DFT results

crystal, symmetry, system, theory, result
wurtzite GaN, P63mc, Li on Ga's site next to S on N's site, HSE06, E_b (energy released on pairing) for E_F at the VBM 1.03 eV; E_b (energy released on pairing) for E_F at midgap 1.71 eV; E_b (energy released on pairing) for E_F at the CBM 1.71 eV; E_b (energy released on pairing) for neutral defects 3.93 eV
SeSiY₂(001), #141, "top layer SeSiY2, then SeSiY2", r2SCAN, γ_surf 0.75 J/m2